Within DFT-PBEsol, the band of the N-C stretch of CH3 bonded to N (mixed with the C-C stretch of CH3 bonded to C; 2 modes per cell) at the reacting site after the step O-H* + O-Hf(NEtMe)3* → (O)2Hf(NEtMe)2* + HNEtMe (earlier: Hf(NEtMe)4 binds at O-H and loses NEtMe as HNEtMe) on a-SiO2 terminated by OH at an areal density of 4.1 nm⁻² (1.5 nm² cell) (remark: not checked against measurements; one small patch, and a learned potential made the glass; the product may have lower forms; rough, from few k-points) is found to have an infrared band strength per cell, summed over the two in-plane axes of 270 km/mol.